r2SCAN predicts that tetragonal CaFe2P2 (I4/mmm) (spin-unpolarized) has a shear modulus of 86 GPa and a Young's modulus (Y) of 201 GPa.
r2SCAN gives Sr2Pd2Al (Fdd2) a shear modulus of 24 GPa and a Young's modulus (Y) of 63 GPa.
r2SCAN gives hexagonal LiLuPb (P63/mmc) a shear modulus of 47 GPa and a Young's modulus (Y) of 110 GPa.
r2SCAN predicts that IrAsSe (P213) has a shear modulus of 111 GPa and a Young's modulus (Y) of 272 GPa.
r2SCAN gives TiPtAl (P63/mmc) a shear modulus of 57.7 GPa and a Young's modulus (Y) of 155 GPa.
r2SCAN predicts that tetragonal GdPd2PtB (P4mm) has a shear modulus of 50 GPa and a Young's modulus (Y) of 136 GPa.
r²SCAN+rVV10 predicts that tetragonal Sr3Ni4Pt2Zn6 (I4/mmm) has a shear modulus of 19 GPa and a Young's modulus (Y) of 53 GPa.
r²SCAN+rVV10 predicts that orthorhombic MgTlBi (Pnma) has a shear modulus of 12 GPa and a Young's modulus (Y) of 31 GPa.
r2SCAN gives titanium nitride a shear modulus of 202.3 GPa and a Young's modulus (Y) of 495 GPa. As measured, TiN (Fm-3m) has a shear modulus of 173 GPa (Brillouin scattering) and a Young's modulus of 350 GPa.
r2SCAN gives tetragonal NbMoN (P4/nmm) a shear modulus of 170.4 GPa and a Young's modulus (Y) of 431 GPa.
r²SCAN+rVV10 gives cubic Mg3MnO4 (Pm-3m) a shear modulus of 112 GPa and a Young's modulus (Y) of 275 GPa.
PBE predicts that orthorhombic neodymium chromite (Pnma) has a shear modulus of 87 GPa and a Young's modulus (Y) of 223 GPa.